Calculated properties

hexagonal LuOs$_3$B$_2$ (P6/mmm), (10$\bar{1}$0) surface plane | RPBE | ΔE$_{ads}$ of undissociated N$_2$ at the RPBE level -1.32 eV
GaHf3N2 (P63/mmc), (0001) surface | RPBE | ΔE$_{ads}$ of undissociated N$_2$ at the RPBE level -2.60 eV
Eu2In3Al (P3m1), (0001) surface | RPBE | ΔE$_{ads}$ of undissociated N$_2$ at the RPBE level -0.31 eV
hexagonal CaIn$_2$P$_2$ (P6$_3$/mmc), (10$\bar{1}$0) surface plane | RPBE | ΔE$_{ads}$ of undissociated N$_2$ at the RPBE level -0.08 eV
β-Ta$_3$Ge, (110) surface plane | RPBE | ΔE$_{ads}$ of undissociated N$_2$ at the RPBE level -0.85 eV
rhombohedral Fe$_3$Co$_2$Al$_3$ (R3m), (11$\bar{2}$0) surface plane | RPBE | ΔE$_{ads}$ of undissociated N$_2$ at the RPBE level -0.51 eV
Ru4Ir3 (P63/m), (0001) surface | RPBE | ΔE$_{ads}$ of undissociated N$_2$ at the RPBE level -0.27 eV
rhombohedral Hf$_4$N$_3$ (R3m), (10$\bar{1}$1) surface plane | RPBE | ΔE$_{ads}$ of undissociated N$_2$ at the RPBE level -3.11 eV
CaIrAl4Si2 (P4/mmm), (102) surface | RPBE | ΔE$_{ads}$ of undissociated N$_2$ at the RPBE level -0.10 eV
tetragonal LaCu$_2$Ge$_2$ (I4/mmm), (100) surface plane | RPBE | ΔE$_{ads}$ of undissociated N$_2$ at the RPBE level -0.28 eV
tetragonal MnCoAl$_2$ (P4/mmm), (102) surface plane | RPBE | ΔE$_{ads}$ of undissociated N$_2$ at the RPBE level -0.16 eV
orthorhombic Dy$_3$Ni$_4$Si$_4$ (Immm), (107) surface plane | RPBE | ΔE$_{ads}$ of undissociated N$_2$ at the RPBE level -0.55 eV
rhombohedral TiVO$_3$ (R$\bar{3}$), (01$\bar{1}$2) surface plane | RPBE | ΔE$_{ads}$ of undissociated N$_2$ at the RPBE level -0.41 eV
triclinic CoNi$_7$Si$_8$ (P$\bar{1}$), ($\bar{1}$11) surface plane | RPBE | ΔE$_{ads}$ of undissociated N$_2$ at the RPBE level -0.30 eV
B19 WIr (Pmma), (001) surface | RPBE | ΔE$_{ads}$ of undissociated N$_2$ at the RPBE level -0.09 eV
orthorhombic Na$_2$MnAs$_2$ (Ibam), (010) surface plane | RPBE | ΔE$_{ads}$ of undissociated N$_2$ at the RPBE level -0.07 eV